Calculated properties

Compound  Space group  Method  V/N [Å³/atom]
Bi$_2$O$_2$Te  I4/mmm, no. 139  r²SCAN  20